We ran vdW-DF-C09 on trigonal Ti₃SiO₈ in #156 (remark: doubtful: it includes the strain energy of another functional's geometry) and found that its formation energy referenced to the P63/mmc phases of SiO₂ and TiO₂ is -2.007 meV/atom.
When TiSiO4 in P63mc is calculated with rigid-ion Morse (force field) (remark: doubtful: the cell and its end members may not have kept one structure), the formation energy referenced to the P63/mmc phases of SiO₂ and TiO₂ is 11.76 meV/atom.
We ran rigid-ion Morse (force field) on TiSi3O8 in P3m1 (remark: doubtful: the cell and its end members may not have kept one structure) and found that its formation energy referenced to the P63/mmc phases of SiO₂ and TiO₂ is 25.96 meV/atom.